Relaxed structures from a DFT study of these cases:
- a layer of atomic H on the ferromagnetic Ni(111) surface; 10.5 H atoms/nm²
- subsurface interstitial H under the ferromagnetic Ni(111) surface
- inward diffusion of H at the ferromagnetic Ni(111) surface
- outward diffusion of H at the ferromagnetic Ni(111) surface
- the transition state for diffusion of H into the ferromagnetic Ni(111) surface

They can include metastable forms, forms that only their symmetry keeps from distorting, and reference structures, such as a clean host or a free molecule. Many lattices were held, and may come from another functional. Learned potentials proposed many of the starting structures, and made any amorphous part.

A slab (5 H and 54 Ni atoms, net moment 28.4 μB), relaxed in rev-vdW-DF2 with the first 18 atoms held:
59
Lattice="7.4071 0 0 -3.7035 6.4147 0 0 0 23.6" pbc="T T F"
Ni 0 1.425 5.5
Ni 2.469 1.425 5.5
Ni 4.938 1.425 5.5
Ni -1.234 3.564 5.5
Ni 1.234 3.564 5.5
Ni 3.703 3.564 5.5
Ni -2.469 5.702 5.5
Ni 0 5.702 5.5
Ni 2.469 5.702 5.5
Ni 1.234 0.713 7.516
Ni 3.704 0.713 7.516
Ni 6.172 0.713 7.516
Ni 0 2.851 7.516
Ni 2.469 2.851 7.516
Ni 4.938 2.851 7.516
Ni -1.234 4.989 7.516
Ni 1.234 4.989 7.516
Ni 3.704 4.989 7.516
Ni 2.47 -0.001 9.534
Ni 7.406 -0.001 9.534
Ni -1.234 2.138 9.532
Ni 1.235 2.139 9.533
Ni 3.703 2.138 9.532
Ni -2.469 4.278 9.529
Ni 0.001 4.277 9.528
Ni 2.468 4.277 9.528
Ni 1.234 6.411 9.531
Ni -0.001 1.425 11.549
Ni 2.47 1.425 11.549
Ni 4.938 1.418 11.542
Ni -1.237 3.566 11.539
Ni 1.234 3.563 11.545
Ni 3.706 3.566 11.539
Ni -2.469 5.705 11.549
Ni -0.002 5.702 11.552
Ni 2.47 5.702 11.552
Ni 4.938 2.84 13.537
Ni 1.234 0.716 13.57
Ni 3.695 0.702 13.574
Ni 6.181 0.702 13.575
Ni -0.005 2.862 13.551
Ni 2.473 2.862 13.551
Ni -1.235 4.994 13.566
Ni 1.234 4.99 13.558
Ni 3.703 4.994 13.566
Ni 3.713 2.146 15.531
Ni 6.162 2.147 15.532
Ni 4.936 4.212 15.536
Ni 4.937 0.033 15.6
Ni 1.234 2.179 15.551
Ni -0.014 4.282 15.604
Ni 2.481 4.282 15.604
Ni 0.023 0.009 15.667
Ni 2.445 0.01 15.667
H 1.233 0.927 16.54
H 1.233 3.537 16.496
H -2.47 5.522 16.481
H -0.001 5.751 16.504
H 2.469 5.751 16.504

A slab (5 H and 54 Ni atoms, net moment 28.4 μB), relaxed in rev-vdW-DF2 with the first 18 atoms held:
59
Lattice="7.4071 0 0 -3.7035 6.4147 0 0 0 23.6" pbc="T T F"
Ni 0 1.425 5.5
Ni 2.469 1.425 5.5
Ni 4.938 1.425 5.5
Ni -1.234 3.564 5.5
Ni 1.234 3.564 5.5
Ni 3.703 3.564 5.5
Ni -2.469 5.702 5.5
Ni 0 5.702 5.5
Ni 2.469 5.702 5.5
Ni 1.234 0.713 7.516
Ni 3.704 0.713 7.516
Ni 6.172 0.713 7.516
Ni 0 2.851 7.516
Ni 2.469 2.851 7.516
Ni 4.938 2.851 7.516
Ni -1.234 4.989 7.516
Ni 1.234 4.989 7.516
Ni 3.704 4.989 7.516
Ni 1.243 2.144 9.521
Ni 3.703 2.139 9.533
Ni 6.166 2.142 9.52
Ni -2.469 4.276 9.533
Ni 0.001 4.278 9.536
Ni 2.469 4.277 9.533
Ni -1.232 6.414 9.539
Ni 1.234 6.413 9.537
Ni 3.703 6.405 9.521
Ni 0.001 1.425 11.461
Ni 2.476 1.427 11.552
Ni 4.932 1.427 11.551
Ni -1.238 3.568 11.55
Ni 1.239 3.568 11.556
Ni 3.704 3.564 11.55
Ni -2.467 5.695 11.552
Ni 0 5.702 11.566
Ni 2.468 5.696 11.556
H -0.001 1.426 13.06
Ni 1.299 0.675 13.61
Ni 3.705 0.707 13.587
Ni 6.107 0.67 13.62
Ni 0.004 2.928 13.62
Ni 2.473 2.857 13.578
Ni 4.933 2.854 13.567
Ni -1.228 4.991 13.588
Ni 1.234 4.989 13.582
Ni 3.7 4.982 13.578
Ni 0.01 0.003 15.632
Ni 2.465 0.002 15.642
Ni 1.237 2.128 15.632
Ni 3.721 2.148 15.558
Ni 6.149 2.152 15.58
Ni 2.483 4.268 15.623
Ni 4.938 4.256 15.558
Ni 4.931 0.016 15.656
Ni -0.018 4.275 15.657
H 1.242 3.52 16.526
H 2.51 5.717 16.526
H 1.231 0.715 16.562
H -0.04 5.725 16.558

A slab (5 H and 54 Ni atoms, net moment 28.4 μB), relaxed in rev-vdW-DF2 with the first 18 atoms held:
59
Lattice="7.4071 0 0 -3.7035 6.4147 0 0 0 23.6" pbc="T T F"
Ni 0 1.425 5.5
Ni 2.469 1.425 5.5
Ni 4.938 1.425 5.5
Ni -1.234 3.564 5.5
Ni 1.234 3.564 5.5
Ni 3.703 3.564 5.5
Ni -2.469 5.702 5.5
Ni 0 5.702 5.5
Ni 2.469 5.702 5.5
Ni 1.234 0.713 7.516
Ni 3.704 0.713 7.516
Ni 6.172 0.713 7.516
Ni 0 2.851 7.516
Ni 2.469 2.851 7.516
Ni 4.938 2.851 7.516
Ni -1.234 4.989 7.516
Ni 1.234 4.989 7.516
Ni 3.704 4.989 7.516
Ni -1.234 2.138 9.53
Ni 1.235 2.14 9.532
Ni 3.703 2.138 9.53
Ni -2.469 4.277 9.53
Ni 0.001 4.278 9.531
Ni 2.468 4.277 9.53
Ni -1.232 6.414 9.534
Ni 1.234 6.413 9.531
Ni 3.703 6.414 9.533
Ni 0.001 1.426 11.539
Ni 2.471 1.427 11.546
Ni 4.938 1.427 11.543
Ni -1.235 3.564 11.543
Ni 3.704 3.564 11.54
Ni -2.469 5.7 11.546
Ni 1.237 3.564 11.55
Ni 0 5.702 11.555
Ni 2.471 5.701 11.55
Ni 1.26 0.7 13.55
Ni 3.707 0.71 13.571
Ni 6.151 0.697 13.554
Ni 0.004 2.881 13.553
Ni 2.474 2.86 13.565
Ni 4.933 2.855 13.552
Ni -1.229 4.99 13.572
Ni 1.238 4.989 13.57
Ni 3.7 4.982 13.565
H 0.011 1.421 14.656
Ni 3.723 2.146 15.547
Ni 4.942 4.257 15.547
Ni 4.937 0.014 15.625
Ni 1.269 2.132 15.64
Ni 6.121 2.169 15.579
Ni -0.012 4.271 15.625
Ni 2.488 4.266 15.62
Ni -3.68 6.39 15.64
Ni -1.225 6.41 15.611
H 1.241 3.526 16.52
H -0.029 5.719 16.52
H 2.506 5.716 16.52
H 1.266 0.696 16.556
